Computed values

bare Ru(0001) following fluorine adsorption, 23.8 × 10¹⁴ cm⁻² F added, reaction 1/2 F2(g) → F(surface), 0.76 nm² cell by rev-vdW-DF2//r2SCAN+rVV10 (remark: r2SCAN+rVV10 missed its lab check; a rebuilt layer, which a real surface needn't reach) -> mean reaction energy (from zero up to this coverage) -2.45 eV, mean reaction energy (from 15.9 per nm² up to this coverage) -2.03 eV
rearranged form of amorphous SiO2 with OH, after replacing 2.8 OH per nm² by Cl, reaction OH(surface) + HCl(g) → Cl(surface) + H2O(g), 1.45 nm² cell by rev-vdW-DF2//r2SCAN+rVV10 (remark: not checked against measurements; a rebuilt layer, which a real surface needn't reach; one patch of a glass that a learned potential made) -> mean reaction energy (from zero up to this coverage) 0.19 eV, mean reaction energy (from 1.4 per nm² up to this coverage) 0.20 eV
bare Al(110) following sulfur adsorption, 1.1 × 10¹⁴ cm⁻² S added, reaction H2S(g) → S(surface) + H2(g), 0.90 nm² cell by RPBE//r2SCAN+rVV10 (remark: r2SCAN+rVV10 missed its lab check) -> mean reaction energy (from zero up to this coverage) -1.39 eV
clean p(2×2)-reconstructed Ge(100) surface with asymmetric (buckled) dimers after uptake of 4.7 HF/nm², reaction HF(g) → HF(surface, split or whole), 1.28 nm² cell by RPBE//r2SCAN+rVV10 (remark: r2SCAN+rVV10 missed its lab check on metals; a rebuilt layer, which a real surface needn't reach) -> mean reaction energy (from zero up to this coverage) -0.71 eV, mean reaction energy (from 3.1 per nm² up to this coverage) -0.01 eV